2H-TaSe₂ in P6₃/mmc, #194, Ge substitutional on Ta, 1 in 8 / rVV10 / DOS within ~0.4 eV of E_F: 0.666 states/eV per atom
Hf₃ZrPd₄Cu₄In₄ in P4̄3m, #215 / GGA-PBEsol / DOS within ~0.4 eV of E_F: 0.408 states/eV per atom / mixing enthalpy with respect to F4̄3m ZrPdCuIn and F4̄3m HfPdCuIn: -0.453 meV/atom
LaAg₃Al in I4mm, #107, In substitutional on Al, 1 in 5 / optB88-vdW / DOS within ~0.4 eV of E_F: 0.724 states/eV per atom
Mg₄As₂N in Fmmm, #69 / r2SCAN+D4 / DOS within ~0.4 eV of E_F: 0.473 states/eV per atom